Calculated properties

- BaUBr$_{6}$ (Cc): r²SCAN+rVV10 average Bader charge of Ba 1.58 e, average Bader charge of U 2.22 e, average Bader charge of Br -0.63 e
- Ag2Pt2O7 (Fd-3m): r2SCAN meta-GGA average Bader charge of Ag 1.10 e, average Bader charge of Pt 1.84 e, average Bader charge of O -0.84 e